Computed values

At the r2SCAN level, ZrTaNb₃ [Cmcm] shows an average Bader charge of Zr of 0.73 e, an average Bader charge of Ta of -0.12 e and an average Bader charge of Nb of -0.20 e.